[AM05] Zn2In2O5 in R3m, No. 160, N_O center (site 5 of 5), 1/20 substitution: net spin magnetization integrated over the cell = 1 Bohr magnetons, largest atomic spin magnetic moment = 0.552 Bohr magnetons
[LDA] TiTaC2 in P-3m1, No. 164, (10-10) surface plane, 8.9 Å thick (remark: doubtful: it includes the strain energy of another functional's geometry): surface formation energy = 4.11 J m⁻²
[HISS] HfZr3N4 in P4/mmm, No. 123, P_N center (next to 6 Zr), 1/16 substitution: electronic density of states near the Fermi level (within about 0.4 eV) = 0.278 states/eV per atom
[PBEsol] Mn3Sn in P63/mmc, Lu substituting for Sn, 1 in 6: unit cell dimension a = 5.411 Å, c lattice constant = 4.250 Å, mean dopant–neighbour distance over the 12 closest atoms = 2.776 Å, change in cell volume per atom = 1.721 %
[r²SCAN+rVV10] CrSCl in Pmmn, sheet, 2 layers: average nearest-neighbor distance ⟨dNN⟩ = 2.368 Å, thickness t measured between outermost atomic centres = 12.65 Å, average spacing between neighboring layers = 7.343 Å
[r²SCAN] Li3PTe4 in Pmn21, No. 31: mean atomic volume = 30.0 Å³ per atom
[r²SCAN] MgHg2Te3 in Cm, No. 8, Se_Te center (next to 2 Hg and 2 Mg), 1/18 substitution: substitution energy E_sub = -0.39 eV
[PBEsol] ZrNb7Ni in Imm2, No. 44: electronic density of states near the Fermi level (within about 0.4 eV) = 1.054 states/eV per atom, mixing enthalpy with respect to I4/mmm Zr8Ni and I4/mmm Nb8Ni = 31.07 meV atom⁻¹
[PBEsol] NbIr5Ga4 in P4/mmm, No. 123: mean atomic volume = 14.1 Å³ per atom
[MACE-MPA-0 (machine-learned potential)] LaTl5Te4 in C2/m, (110) surface, 8.9 Å film: surface formation energy = 0.24 J m⁻²
[HSE06] Ge7S3Se4 in Cm, No. 8: calculated widest DOS gap near the Fermi level EF = 0.424 eV, calculated occupied-unoccupied gap = 0.424 eV
[HSE06] NbW2Mo in Fm-3m, No. 225, (110) surface plane, 9.0 Å thick (remark: doubtful: it includes the strain energy of another functional's geometry): surface formation energy = 3.33 J m⁻²
[PBEsol] Ti2AgAl3 in Cmmm: formation energy = -0.36 eV atom⁻¹
[HSEsol] Pt2Se3Te, neutral Te-on-Se antisite (site 3 of 3) in a sheet, 24-atom cell: calculated widest DOS gap near the Fermi level EF = 0.768 eV, calculated occupied-unoccupied gap = 0.768 eV
[r²SCAN+rVV10] ScCoTiSi2 in C2/m, No. 12: formation energy = -0.79 eV atom⁻¹
[r²SCAN] Tl2Sn2S3 in C2/c, Ga substituting for Sn, 1 in 8: substitution energy E_sub = 0.92 eV